{"compound": "LiBiSeTe (1 0 0) surface", "space_group": "Pmn21", "system": "6.7 Å slab", "method": "rev-vdW-DF2", "calculated electronic band gap [eV]": 0.6}
{"compound": "CoRuNi3Si10", "space_group": "Imm2", "method": "LDA", "calculated electronic band gap [eV]": 0.0}
{"compound": "ZrTiGe2Si2", "space_group": "C2", "method": "RPBE", "calculated electronic band gap [eV]": 0.0}
{"compound": "CaBGeP", "system": "(100) film, about 8 Å thick (on the ordered crystal's own axes), with Pb for the outermost Ge", "method": "PBE", "calculated electronic band gap [eV]": 0.0}
{"compound": "Na4H3F (1 1 0) surface", "space_group": "P4/mmm", "system": "4.7 Å slab", "method": "HSE06@PBE", "calculated electronic band gap [eV]": 4.1}
{"compound": "WSO2", "space_group": "P4/mmm", "method": "revTPSS", "calculated electronic band gap [eV]": 0.0}
{"compound": "CdSnSbBi", "space_group": "R3m", "method": "PBE+D3(BJ)", "calculated electronic band gap [eV]": 0.0}
{"compound": "Ga2AlAs3 (11-20) surface", "space_group": "P3m1", "system": "8.0 Å slab", "method": "PBE+D3(BJ)", "calculated electronic band gap [eV]": 1.0}
{"compound": "Mo2RuIrO8", "space_group": "P2/m", "method": "MS2", "calculated electronic band gap [eV]": 0.0}
{"compound": "FeNiB2", "space_group": "P21/m", "system": "(010) surface, 9.0 Å film", "method": "revPBE", "remark": "doubtful", "calculated electronic band gap [eV]": 0.0}
{"compound": "BaPbHfZrO6", "space_group": "Pmmm", "method": "PBEsol", "calculated electronic band gap [eV]": 3.4}
{"compound": "Bi4Se5Te", "space_group": "C2/m", "method": "PBE+D3(BJ)", "calculated electronic band gap [eV]": 0.2}